Simulation summary

P63/mmc WSe2(0001) on P3121 Se(10-10) by r²SCAN+rVV10 with HSE06 band edges -> VBO (WSe2 relative to Se) 0.262 eV, CBO (WSe2 relative to Se) 0.102 eV
rhombohedral LiTaO3(11-20) on TiO2(100) (P4_2/mnm) by r²SCAN+rVV10 with HSE06 band edges -> VBO (LiTaO3 relative to TiO2) -0.983 eV, CBO (LiTaO3 relative to TiO2) 0.886 eV
R-3m LiCoO2(10-14) on P312 SrGeTeO6(11-20), fit 2 by r²SCAN+rVV10 with HSE06 band edges -> VBO (LiCoO2 relative to SrGeTeO6) 1.80 eV, CBO (LiCoO2 relative to SrGeTeO6) 0.802 eV
cubic SiGe(110) on tetragonal Ga2Te5(101) by r²SCAN+rVV10 with HSE06 band edges -> VBO (SiGe relative to Ga2Te5) 0.772 eV, CBO (SiGe relative to Ga2Te5) 0.285 eV
monoclinic Y2MoO6(100) on tetragonal Cu2ZnSnS4(100) by r²SCAN+rVV10 with HSE06 band edges -> VBO (Y2MoO6 relative to Cu2ZnSnS4) -1.64 eV, CBO (Y2MoO6 relative to Cu2ZnSnS4) 0.359 eV
tetragonal Ba4Sb2O(001) on cubic BaSe(100) by r²SCAN+rVV10 with HSE06 band edges -> VBO (Ba4Sb2O relative to BaSe) 1.41 eV, CBO (Ba4Sb2O relative to BaSe) -0.299 eV
cubic ZnSe(110) on orthorhombic CaTiO3(001) by r²SCAN+rVV10 with HSE06 band edges -> VBO (ZnSe relative to CaTiO3) 2.69 eV, CBO (ZnSe relative to CaTiO3) 1.10 eV
cubic RbCaF3(100) on tetragonal MnO2(100) by r²SCAN+rVV10 with HSE06 band edges -> VBO (RbCaF3 relative to MnO2) -1.45 eV, CBO (RbCaF3 relative to MnO2) 5.50 eV